First-principles data

SrNi$_2$F$_6$ (strontium nickel fluoride) (P-31m) (temperature: 300) was studied in Boltzmann equation in the hybrid HSE06 (remark: without scattering by spins), where its mean lattice thermal conductivity at 300 K by the Boltzmann equation in HSE06 equals 5.01 W/(m K), its lattice thermal conductivity in its worst direction at 300 K by the Boltzmann equation in HSE06 equals 3.99 W/(m K) and its ratio of the best direction's lattice thermal conductivity to the worst's at 300 K by the Boltzmann equation in HSE06 equals 1.38.